HSE06 on r2SCAN geometries run on amorphous InGaZnO4 of low density (5.53 g/cm³), In atom (neighbours O at 2.14, 2.14, 2.17, 2.25, 2.28 and 2.47 Å; nearest metal Zn at 3.02 Å; 5.07 Å from the defect) at an O vacancy (charge +1; the missing O was bonded to 1 In and 2 Ga; nearest metals Ga at 1.7 Å, In at 2.2 Å, Ga at 2.5 Å, Zn at 3.0 Å and Ga at 3.5 Å) (remark: a learned potential made the glass; it may ionize in a larger cell; this form is never the stable one in HSE06) finished: net s spin on the atom (in its PAW sphere) = 0.002 electrons, net p spin on the atom (in its PAW sphere) = 0.001 electrons, net d spin on the atom (in its PAW sphere) = 0.000 electrons
HSE06 on r2SCAN geometries run on a-In–Ga–Zn–O with cation ratio In:Ga:Zn = 1:3:6, Zn atom (neighbours O at 1.93, 2.04 and 2.08 Å; H at 1.82 Å; nearest metal Zn at 2.84 Å; 1.69 Å from the defect) at an O vacancy holding one H (charge 0; as H on metal; the missing O was bonded to 1 In, 1 Ga and 2 Zn; nearest metals Zn at 1.7 Å, Zn at 1.9 Å, Ga at 2.2 Å, In at 2.3 Å and Zn at 2.8 Å) (remark: a learned potential made the glass; it may ionize in a larger cell; this form is never the stable one in HSE06) finished: net s spin on the atom (in its PAW sphere) = 0.035 electrons, net p spin on the atom (in its PAW sphere) = 0.031 electrons, net d spin on the atom (in its PAW sphere) = 0.014 electrons
LAK on r2SCAN geometries run on amorphous Ga2O3 (a-Ga2O3), Ga atom (neighbours O at 1.82, 1.86, 1.86 and 1.87 Å; nearest metal Ga at 3.11 Å; 4.95 Å from the defect) at an O vacancy holding one H (charge 0; as H on metal; the missing O was bonded to 3 Ga; nearest metals Ga at 1.1 Å, Ga at 1.8 Å, Ga at 3.0 Å, Ga at 3.5 Å and Ga at 3.7 Å) (remark: a learned potential made the glass; this form is never the stable one in HSE06) finished: net s spin on the atom (in its PAW sphere) = 0.001 electrons, net p spin on the atom (in its PAW sphere) = 0.001 electrons, net d spin on the atom (in its PAW sphere) = 0.000 electrons
LAK on r2SCAN geometries run on a-In–Ga–Zn–O with cation ratio In:Ga:Zn = 1:3:2, In atom (neighbours O at 2.09, 2.10, 2.12, 2.20 and 2.33 Å; nearest metal Zn at 2.90 Å; 4.74 Å from the defect) at an O vacancy (charge +1; the missing O was bonded to 2 Ga and 1 Zn; nearest metals Ga at 1.6 Å, Zn at 1.9 Å, Ga at 2.5 Å, Ga at 3.0 Å and In at 3.5 Å) (remark: a learned potential made the glass; it may ionize in a larger cell; this form is never the stable one in HSE06) finished: net s spin on the atom (in its PAW sphere) = 0.011 electrons, net p spin on the atom (in its PAW sphere) = 0.004 electrons, net d spin on the atom (in its PAW sphere) = 0.001 electrons
LAK on r2SCAN geometries run on a-In–Ga–Zn–O with cation ratio In:Ga:Zn = 5:1:6, Zn atom (neighbours O at 1.88, 1.93, 1.98 and 2.07 Å; nearest metal Zn at 2.74 Å; 4.34 Å from the defect) at interstitial H (charge 0; as H on metal; nearest metals Zn at 1.7 Å, Zn at 2.0 Å, Zn at 2.5 Å, In at 2.6 Å and Zn at 3.0 Å) (remark: a learned potential made the glass; the structure isn't a minimum in HSE06; this form is never the stable one in HSE06) finished: net s spin on the atom (in its PAW sphere) = -0.002 electrons, net p spin on the atom (in its PAW sphere) = 0.004 electrons, net d spin on the atom (in its PAW sphere) = 0.018 electrons
LAK on r2SCAN geometries run on amorphous In-Ga oxide (In:Ga = 1:5), H atom (neighbours Ga at 1.61 Å (which has 4 O), Ga at 1.75 Å (4 O); nearest O at 2.38 and 2.44 Å) at an O vacancy holding one H (charge 0; as H on metal; the missing O was bonded to 3 Ga; nearest metals Ga at 1.6 Å, Ga at 1.9 Å, Ga at 2.3 Å, Ga at 3.4 Å and Ga at 3.6 Å) (remark: a learned potential made the glass; this form is never the stable one in HSE06) finished: net s spin on the atom (in its PAW sphere) = 0.003 electrons
r2SCAN meta-GGA run on amorphous GaZnO_x (Ga/Zn = 1/1), O atom (neighbours Ga at 1.86 Å (which has 4 O), Ga at 1.86 Å (3 O), Zn at 2.00 Å (4 O); 2.9 Å from the defect) at an O vacancy (charge +1; the missing O was bonded to 2 Ga and 1 Zn; nearest metals Ga at 1.7 Å, Ga at 1.9 Å, Zn at 2.6 Å, Zn at 2.8 Å and Ga at 3.3 Å) (remark: a learned potential made the glass; it may ionize in a larger cell; this form is never the stable one in HSE06) finished: net s spin on the atom (in its PAW sphere) = 0.009 electrons, net p spin on the atom (in its PAW sphere) = 0.070 electrons
LAK on r2SCAN geometries run on a-In–Ga–Zn–O with cation ratio In:Ga:Zn = 1:2:1, O atom (neighbours Zn at 1.95 Å (which has 4 O), Zn at 1.97 Å (5 O), In at 2.11 Å (5 O), Zn at 2.13 Å (4 O); 2.52 Å from the defect) at interstitial H (charge 0; as unbonded H; nearest metals Zn at 2.3 Å, Ga at 2.5 Å, Zn at 2.7 Å, Ga at 2.7 Å and In at 2.7 Å) (remark: a learned potential made the glass; this form is never the stable one in HSE06) finished: net s spin on the atom (in its PAW sphere) = 0.002 electrons, net p spin on the atom (in its PAW sphere) = 0.041 electrons
r2SCAN meta-GGA run on amorphous GaZnO_x (Ga/Zn = 5/1), Ga atom (neighbours O at 1.87, 1.91, 2.01 and 2.17 Å; nearest metal Ga at 2.73 Å; 1.85 Å from the defect) with the most spin in its sphere at an O vacancy holding one H (charge 0; as H on metal; the missing O was bonded to 3 Ga and 1 Zn; nearest metals Ga at 1.6 Å, Ga at 1.9 Å, Ga at 2.3 Å, Zn at 2.7 Å and Ga at 3.4 Å) (remark: a learned potential made the glass; this form is never the stable one in HSE06) finished: net s spin on the atom (in its PAW sphere) = 0.109 electrons, net p spin on the atom (in its PAW sphere) = 0.101 electrons, net d spin on the atom (in its PAW sphere) = 0.008 electrons